An O atom (bonded to 1 In, 1 Ga and 1 Zn; 3.17 Å from the defect) at an O vacancy holding one H (charge +1; as H on metal; the missing O was bonded to 2 In and 2 Zn; nearest metals In at 2.2 Å, Zn at 2.3 Å, Zn at 3.2 Å, In at 3.3 Å and Ga at 3.5 Å) in a-InGaZnO4 (low density, 5.24 g/cc) was studied in HSE06 on r²SCAN geometries (remark: such values missed their lab check; a learned potential made the glass; includes a lasting rearrangement of the glass), where its C_Q (e²qQ/h) of ¹⁷O equals 6.01 MHz. Within DFT (r2SCAN), an O atom (neighbours Ga at 1.83 Å (which has 4 O), Ga at 1.98 Å (4 O), In at 2.08 Å (6 O); 3.77 Å from the defect) at interstitial H (charge -1; as H on metal; nearest metals Ga at 1.8 Å, In at 1.9 Å, In at 2.7 Å, Ga at 2.9 Å and Ga at 3.4 Å) in amorphous In-Ga oxide (In:Ga = 1:2) (remark: such values missed their lab check; a learned potential made the glass; usually not the lowest form at this charge) is found to have a C_Q (e²qQ/h) of ¹⁷O of 5.46 MHz and an asymmetry parameter η of the electric field gradient tensor of 0.72. Within LAK on r²SCAN geometries, an O atom (bonded to 4 Zn; 3.81 Å from the defect) at interstitial H (charge +1; as a hydroxyl; nearest metals Zn at 2.4 Å, In at 2.8 Å, Zn at 2.8 Å, Zn at 2.8 Å and In at 2.9 Å) in non-crystalline In-Zn oxide of metal composition In:Zn = 1:5 (remark: such values missed their lab check; a learned potential made the glass; includes a lasting rearrangement of the glass) is found to have a C_Q (e²qQ/h) of ¹⁷O of -2.95 MHz. An O atom (bonded to 1 In and 2 Ga at 1.86 to 2.24 Å) in amorphous In-Ga-Zn oxide (In:Ga:Zn = 1:3:2) (defect-free, quenched sample 7) was studied in LAK on r²SCAN geometries (remark: such values missed their lab check; a learned potential made the glass), where its C_Q (e²qQ/h) of ¹⁷O equals 5.87 MHz. An O atom (bonded to 1 In and 3 Zn at 1.91 to 2.13 Å) in amorphous 1:1:2 indium-gallium-zinc oxide (pristine, quenched model 5) was studied in DFT (r2SCAN) (remark: such values missed their lab check; a learned potential made the glass), where its C_Q (e²qQ/h) of ¹⁷O equals -2.27 MHz and its asymmetry parameter η of the electric field gradient tensor equals 0.79. Within LAK on r²SCAN geometries, an O atom (bonded to 2 In and 1 Ga at 1.85 to 2.17 Å) in amorphous 2:2:1 indium-gallium-zinc oxide (pristine, quenched model 4) (remark: such values missed their lab check; a learned potential made the glass) is found to have a C_Q (e²qQ/h) of ¹⁷O of 4.82 MHz. Within r²SCAN with semicore states, an O atom (bonded to 3 In and 1 Ga at 1.91 to 2.36 Å) in amorphous In-Ga oxide (In:Ga = 3:1) (defect-free, quenched sample 2) (remark: such values missed their lab check; a learned potential made the glass) is found to have a C_Q (e²qQ/h) of ¹⁷O of -2.92 MHz. Within LAK on r²SCAN geometries, an O atom (bonded to 1 In, 1 Ga and 1 Zn at 1.86 to 2.16 Å) in amorphous 4:2:3 indium-gallium-zinc oxide (pristine, quenched model 3) (remark: such values missed their lab check; a learned potential made the glass) is found to have a C_Q (e²qQ/h) of ¹⁷O of 4.31 MHz. An O atom (bonded to 1 Ga and 3 Zn at 1.87 to 2.47 Å) in amorphous 2:1:2 indium-gallium-zinc oxide (pristine, quenched model 1) was studied in DFT (r2SCAN) (remark: such values missed their lab check; a learned potential made the glass), where its C_Q (e²qQ/h) of ¹⁷O equals 2.65 MHz and its asymmetry parameter η of the electric field gradient tensor equals 0.79. Within r²SCAN with semicore states, an O atom (bonded to 2 In and 1 Ga at 1.89 to 2.16 Å) in amorphous 1:4:1 indium-gallium-zinc oxide (pristine, quenched model 2) (remark: such values missed their lab check; a learned potential made the glass) is found to have a C_Q (e²qQ/h) of ¹⁷O of 5.27 MHz. An O atom (bonded to 3 In and 1 Zn; 3.84 Å from the defect) at interstitial H (charge -1; as H on metal; nearest metals In at 1.9 Å, In at 1.9 Å, In at 3.0 Å, In at 3.1 Å and In at 3.4 Å) in non-crystalline In-Zn oxide of metal composition In:Zn = 2:1 was studied in HSE06 on r²SCAN geometries (remark: such values missed their lab check; a learned potential made the glass; the structure isn't a minimum in HSE06; usually not the lowest form at this charge), where its C_Q (e²qQ/h) of ¹⁷O equals -2.78 MHz. An O atom (bonded to 2 In and 1 Ga at 1.83 to 2.14 Å) in amorphous 2:1:1 indium-gallium-zinc oxide (pristine, quenched model 4) was studied in DFT (r2SCAN) (remark: such values missed their lab check; a learned potential made the glass), where its C_Q (e²qQ/h) of ¹⁷O equals 6.30 MHz and its asymmetry parameter η of the electric field gradient tensor equals 0.51. Within r²SCAN with semicore states, an O atom (bonded to 1 In and 2 Ga at 1.83 to 2.16 Å) in amorphous 3:1:1 indium-gallium-zinc oxide (pristine, quenched model 1) (remark: such values missed their lab check; a learned potential made the glass) is found to have a C_Q (e²qQ/h) of ¹⁷O of 5.23 MHz. An O atom (bonded to 2 In and 2 Zn; 2.59 Å from the defect) at interstitial H (charge -1; as H on metal; nearest metals In at 1.8 Å, Zn at 2.1 Å, In at 2.6 Å, Zn at 2.8 Å and In at 3.0 Å) in amorphous 4:1:1 indium-gallium-zinc oxide was studied in DFT (r2SCAN) (remark: such values missed their lab check; a learned potential made the glass; usually not the lowest form at this charge), where its C_Q (e²qQ/h) of ¹⁷O equals -1.61 MHz and its asymmetry parameter η of the electric field gradient tensor equals 0.60. Within r²SCAN with semicore states, an O atom (bonded to 3 Ga at 1.81 to 2.02 Å) in non-crystalline Ga-Zn oxide of metal composition Ga:Zn = 5:1 (pristine, quenched model 1) (remark: such values missed their lab check; a learned potential made the glass) is found to have a C_Q (e²qQ/h) of ¹⁷O of 5.51 MHz. Within r²SCAN with semicore states, an O atom (bonded to 2 Ga and 1 Zn at 1.84 to 2.06 Å) in non-crystalline Ga-Zn oxide of metal composition Ga:Zn = 1:1 (pristine, quenched model 1) (remark: such values missed their lab check; a learned potential made the glass) is found to have a C_Q (e²qQ/h) of ¹⁷O of 5.68 MHz.